Simulation summary

We ran PBE0-D3(BJ)//ωB97X-D3(BJ) on the gas-phase ion-pair formation e⁻ + ZrCl2(NMe2)2 → ZrCl2(NMe2)⁻ + NMe2⁺ (rearranged) + e⁻ (remark: not checked against measurements) and found that its thermochemical threshold energy at 0 K is 8.90 eV. When the gas-phase dissociative ionization e⁻ + Mo(CO)4(py) → Mo(CO)3(py) + CO⁺ + 2 e⁻ (py: pyridine) is calculated with PBE0-D3(BJ)//ωB97X-D3(BJ) (remark: not checked against measurements), the thermochemical threshold energy at 0 K is 15.62 eV. We ran CCSD(T)//ωB97X-D3(BJ) on the gas-phase dissociative electron attachment e⁻ + Mo(NtBu)Br → MoBr⁻ + NtBu (remark: not checked against measurements; some of this molecule's thresholds have a large triples correction) and found that its thermochemical threshold energy at 0 K is 3.57 eV. We ran ωB97M-V//ωB97X-D3(BJ) on the gas-phase dissociative ionization e⁻ + GeCl3(hfac) → GeCl3⁺ + hfac + 2 e⁻ (hfac: hexafluoroacetylacetonato) (remark: not checked against measurements) and found that its thermochemical threshold energy at 0 K is 11.45 eV. We ran ωB97M-V//ωB97X-D3(BJ) on the gas-phase dissociative ionization e⁻ + TaO(OH)(OtBu)2 → Ta(OH)(OtBu)2⁺ + O + 2 e⁻ (remark: not checked against measurements) and found that its thermochemical threshold energy at 0 K is 13.51 eV. When the gas-phase ion-pair formation e⁻ + InF3(SMe2) → InF2(SMe2)⁺ + F⁻ + e⁻ is calculated with CCSD(T)//ωB97X-D3(BJ) (remark: not checked against measurements), the thermochemical threshold energy at 0 K is 8.70 eV. When the gas-phase dissociative electron attachment e⁻ + MnEt(CO)4 → Mn(CO)4⁻ + C2H5 is calculated with B2GP-PLYP-D3(BJ)//ωB97X-D3(BJ) (remark: not checked against measurements), the thermochemical threshold energy at 0 K is -0.32 eV. When the gas-phase dissociative electron attachment e⁻ + CuF(hfac) → Cu(hfac) + F⁻ (hfac: hexafluoroacetylacetonato) is calculated with B2GP-PLYP-D3(BJ)//ωB97X-D3(BJ) (remark: not checked against measurements), the thermochemical threshold energy at 0 K is -0.26 eV.